{"compound": "RbLi2Br3", "space_group": "Immm", "method": "r2SCAN+rVV10", "ρ [g cm⁻³]": 3.49, "ΔE vs. competing phases [meV atom⁻¹]": 6, "E_coh [eV/atom]": 3.24}
{"compound": "hexagonal Mo3BaS3", "space_group": "P63/m, #176", "method": "r²SCAN", "ρ [g cm⁻³]": 5.97, "ΔE vs. competing phases [meV atom⁻¹]": 71, "E_coh [eV/atom]": 5.05, "DOS(E_F) [per eV per atom]": 0.31}
{"compound": "cubic CuPtNa2H6", "space_group": "Fm-3m, #225", "method": "r²SCAN", "ρ [g cm⁻³]": 5.71, "E_coh [eV/atom]": 2.84, "DOS(E_F) [per eV per atom]": 0.11}
{"compound": "LaOF", "space_group": "P-43m", "method": "r²SCAN", "ρ [g cm⁻³]": 6.00, "ΔE vs. competing phases [meV atom⁻¹]": 13, "E_coh [eV/atom]": 6.69, "expt.": "LaOF (phase not stated): density = 6.02 g/cm³"}
{"compound": "monoclinic AgC2O2", "space_group": "C2/m, #12", "method": "r2SCAN+rVV10", "ρ [g cm⁻³]": 4.50, "ΔE vs. competing phases [meV atom⁻¹]": 448, "E_coh [eV/atom]": 5.24}
{"compound": "Ba(ClO2)2", "space_group": "C2", "method": "r²SCAN", "ρ [g cm⁻³]": 3.49, "ΔE vs. competing phases [meV atom⁻¹]": 432, "E_coh [eV/atom]": 3.13}
{"compound": "orthorhombic Cs2GeI4", "space_group": "Fmm2, #42", "method": "r2SCAN+rVV10", "ρ [g cm⁻³]": 4.34, "ΔE vs. competing phases [meV atom⁻¹]": 14, "E_coh [eV/atom]": 2.80}
{"compound": "AuCl", "space_group": "I41/amd", "method": "optB86b-vdW", "ρ [g cm⁻³]": 7.78, "ΔE vs. competing phases [meV atom⁻¹]": 16, "expt.": "density = 7.57 g/cm³"}
{"compound": "rhombohedral HgSrOSe", "space_group": "R3m, #160", "method": "LDA", "ρ [g cm⁻³]": 6.25}
{"compound": "rhombohedral Nb4K2O11", "space_group": "R3c, #161", "method": "r²SCAN", "ρ [g cm⁻³]": 4.91, "ΔE vs. competing phases [meV atom⁻¹]": -8, "E_coh [eV/atom]": 6.29}
{"compound": "tetragonal copper monochloride (CuCl)", "space_group": "I4/m, #87", "method": "r²SCAN", "ρ [g cm⁻³]": 3.57, "ΔE vs. competing phases [meV atom⁻¹]": 88, "E_coh [eV/atom]": 3.11, "expt.": "CuCl (F-43m): cohesive energy = 143 kcal/mol (four-coordinate structure); CuCl (nantokite, F-43m): density = 4.14 g/cm³ (measured specific gravity)"}
{"compound": "double perovskite MoZnBa2O6", "method": "r²SCAN", "ρ [g cm⁻³]": 6.62, "ΔE vs. competing phases [meV atom⁻¹]": -6, "E_coh [eV/atom]": 5.41}
{"compound": "monoclinic Ir2Lu5", "space_group": "C2/c, #15", "method": "r²SCAN", "ρ [g cm⁻³]": 12.38, "ΔE vs. competing phases [meV atom⁻¹]": -13, "E_coh [eV/atom]": 5.88, "DOS(E_F) [per eV per atom]": 0.74}
{"compound": "hexagonal BeZrB", "space_group": "P-6m2, #187", "method": "r²SCAN", "ρ [g cm⁻³]": 5.24, "ΔE vs. competing phases [meV atom⁻¹]": 19, "DOS(E_F) [per eV per atom]": 0.35}
{"compound": "Bi2FeCrO6", "space_group": "R3", "method": "r²SCAN", "ρ [g cm⁻³]": 8.46, "ΔE vs. competing phases [meV atom⁻¹]": 24, "E_coh [eV/atom]": 4.62}
{"compound": "1T-iridium ditelluride", "method": "GGA-PBE", "ρ [g cm⁻³]": 9.76, "ΔE vs. competing phases [meV atom⁻¹]": 30, "E_coh [eV/atom]": 4.30, "DOS(E_F) [per eV per atom]": 0.65, "expt.": "density = 10.3 g/cm³ (X-ray density)"}
{"compound": "hexagonal HgRb6Se4", "space_group": "P63mc, #186", "method": "r2SCAN+rVV10", "ρ [g cm⁻³]": 4.23, "ΔE vs. competing phases [meV atom⁻¹]": -34, "E_coh [eV/atom]": 2.68, "expt.": "density = 4.19 g/cm³ (hexagonal, directly measured density)"}
{"compound": "ZrV2H3", "space_group": "R-3m", "method": "r²SCAN", "ρ [g cm⁻³]": 5.66, "ΔE vs. competing phases [meV atom⁻¹]": 55, "E_coh [eV/atom]": 4.03, "DOS(E_F) [per eV per atom]": 0.32}
{"compound": "Cs2SnF6", "space_group": "P-3m1", "method": "r²SCAN", "ρ [g cm⁻³]": 4.78, "ΔE vs. competing phases [meV atom⁻¹]": -66, "E_coh [eV/atom]": 4.12}
{"compound": "tetragonal AlLa2O3N", "space_group": "I4mm, #107", "method": "r²SCAN", "ρ [g cm⁻³]": 6.71, "ΔE vs. competing phases [meV atom⁻¹]": 48, "E_coh [eV/atom]": 6.59}
{"compound": "tetragonal ThGeTe4", "space_group": "P4mm, #99", "method": "r2SCAN+D4", "ρ [g cm⁻³]": 7.38, "ΔE vs. competing phases [meV atom⁻¹]": 106, "DOS(E_F) [per eV per atom]": 0.18}
{"compound": "cubic AlPdMgLi", "space_group": "F-43m, #216", "method": "r²SCAN", "ρ [g cm⁻³]": 4.51, "ΔE vs. competing phases [meV atom⁻¹]": -4, "E_coh [eV/atom]": 3.31, "DOS(E_F) [per eV per atom]": 0.31}
{"compound": "TaW2B2", "space_group": "P4/mbm", "method": "r²SCAN", "ρ [g cm⁻³]": 16.02, "ΔE vs. competing phases [meV atom⁻¹]": 126, "E_coh [eV/atom]": 7.65, "DOS(E_F) [per eV per atom]": 0.45}
{"compound": "orthorhombic NbTi2B4", "space_group": "Immm, #71", "method": "r²SCAN", "ρ [g cm⁻³]": 5.54, "ΔE vs. competing phases [meV atom⁻¹]": 35, "E_coh [eV/atom]": 6.72, "DOS(E_F) [per eV per atom]": 0.29}